DFT results

ilmenite-type ZnTiO3 (space group R-3), vanadium incorporated on the Zn sublattice, 12.5% V by DFT-LDA => computed widest gap near the Fermi level 2.398 eV, computed gap between filled and empty levels 0.476 eV [measured: undoped ZnTiO3 (R-3): band gap = 3.06 eV]
ordered SnTe0.25S1.75, neutral Sn-site vacancy (VSn) (next to 6 S) in a sheet, 36-atom cell by HISS+SOC => computed widest gap near the Fermi level 1.597 eV, computed gap between filled and empty levels 1.597 eV
paratellurite (TeO2), Mo incorporated on the Te sublattice (MoTe), 25% Mo by DFT-LDA (remark: doubtful) => computed widest gap near the Fermi level 1.013 eV [measured: undoped TeO2 (P41212): optical gap = 3.5 eV]
chalcopyrite ZnSiAs2, Te incorporated on the As sublattice (TeAs), 12.5% Te by hybrid DFT (HSE06) => computed widest gap near the Fermi level 0.846 eV, computed gap between filled and empty levels 0.000 eV [measured: undoped ZnSiAs2 (chalcopyrite, I-42d): band gap = 1.7 eV (300 K, direct)]
trigonal ordered Sn0.8Ge0.2Se2 (space group P-3m1), In incorporated on the Sn sublattice (InSn) (site 2 of 2), 1 in 12 by HSE06+D3(BJ) => computed widest gap near the Fermi level 0.658 eV, computed gap between filled and empty levels 0.000 eV
rhombohedral CdZn3S2Se2 (space group R3m), neutral Cd-site vacancy (VCd), 32-atom cell by DSH (remark: doubtful: the moment doesn't fit the electron count, so bands are partly filled on this k-mesh) => computed widest gap near the Fermi level 2.129 eV, computed gap between filled and empty levels 0.000 eV, net spin moment of the cell 0.749 μB, largest spin moment on one atom 0.272 μB
tetragonal In4PAs2Sb (space group P-4m2), Ge incorporated on the P sublattice (GeP), 1 in 4 by hybrid DFT (HSE06) => computed widest gap near the Fermi level 0.264 eV, computed gap between filled and empty levels 0.000 eV
orthorhombic CdSiPAs (space group I212121), B incorporated on the Si sublattice (BSi), 1 in 10 by hybrid DFT (HSE06) => computed widest gap near the Fermi level 1.726 eV, computed gap between filled and empty levels 0.000 eV
UO2F2, H incorporated on the F sublattice (HF) in a sheet, 1 in 14 by DFT (r2SCAN) => computed widest gap near the Fermi level 2.799 eV, computed gap between filled and empty levels 2.799 eV
Mn3WO6 (space group R-3), neutral O interstitial, 40-atom cell by hybrid DFT (HSE06) (remark: not the ground state) => computed widest gap near the Fermi level 2.393 eV, computed gap between filled and empty levels 2.393 eV, net spin moment of the cell 58 μB, largest spin moment on one atom 4.394 μB
HgZn5S4Se2 (space group P1), neutral S vacancy (site 4 of 4), 24-atom cell by PBEsol+D3 => computed widest gap near the Fermi level 1.214 eV, computed gap between filled and empty levels 1.214 eV
GaAlSb2 (space group I-42d) by DD-PBE0 => computed widest gap near the Fermi level 1.138 eV, computed gap between filled and empty levels 1.138 eV
Sn3S5Se, Bi substituting for S (site 2 of 2) in a sheet, 1 in 20 by HISS (remark: doubtful: differences from other cells or methods may come from unequal k-meshes, smearings or other settings) => computed widest gap near the Fermi level 0.687 eV, computed gap between filled and empty levels 0.486 eV
monoclinic TeSe2 (space group C2) by optB88-vdW => computed widest gap near the Fermi level 0.577 eV, computed gap between filled and empty levels 0.577 eV
Cs2BeO2 (space group C2/m) by hybrid DFT (HSE06) => computed widest gap near the Fermi level 3.811 eV, computed gap between filled and empty levels 3.811 eV
triclinic Pb4Cd3S5Te2 (space group P1), neutral S-site vacancy (VS) (site 4 of 5), 28-atom cell by DD-PBE0 => computed widest gap near the Fermi level 0.834 eV, computed gap between filled and empty levels 0.834 eV